{"compound": "Al₂O₈SbV", "space_group": "No. 156", "system": "m/n superlattice, m = 2, n = 2", "method": "optB88-vdW", "formation energy [eV/atom]": -2.23}
{"compound": "AsCoNiP", "space_group": "No. 156", "system": "m/n superlattice, m = 3, n = 3", "method": "DFT (PBE)", "formation energy [eV/atom]": -0.34}
{"compound": "alpha2-GaTi₃", "method": "PET-MAD-S 1.6 (machine-learned potential)", "formation energy [eV/atom]": -0.37}
{"compound": "N₂OSiTi", "space_group": "No. 9", "method": "DFT (PBE)", "formation energy [eV/atom]": -1.63}
{"compound": "HfKLaO₆Sn", "space_group": "No. 123", "system": "m/n superlattice, m = 2, n = 2", "method": "DFT (PBEsol)", "formation energy [eV/atom]": -2.82}
{"compound": "Pt3Pb2TeS", "space_group": "R3m", "method": "DFT (PBE)", "formation energy [eV/atom]": -0.28}
{"compound": "Al₂BaPbSi", "space_group": "No. 156", "method": "DFT (PBE)", "formation energy [eV/atom]": -0.15}
{"compound": "AlGaHf₄Pt₂", "space_group": "No. 47", "system": "m/n superlattice, m = 2, n = 2", "method": "MACE-MPA-0 (machine-learned potential)", "formation energy [eV/atom]": -0.67}
{"compound": "Ag₂CoCu₄Ni", "space_group": "No. 129", "system": "m/n superlattice, m = 2, n = 2", "method": "SevenNet-0 (machine-learned potential)", "formation energy [eV/atom]": 0.21}
{"compound": "AlGaIn₂N₆Sc₂", "space_group": "No. 8", "system": "m/n superlattice, m = 1, n = 1", "method": "DFT (PBEsol)", "remark": "doubtful: it includes the strain energy of another functional's geometry", "formation energy [eV/atom]": -0.93}
{"compound": "YPtZn", "space_group": "I4mm", "method": "DFT (PBE)", "remark": "doubtful: it includes the strain energy of another functional's geometry", "formation energy [eV/atom]": -0.75}
{"compound": "NbSTe", "space_group": "R3m", "method": "PBE+D3(BJ)", "formation energy [eV/atom]": -0.80}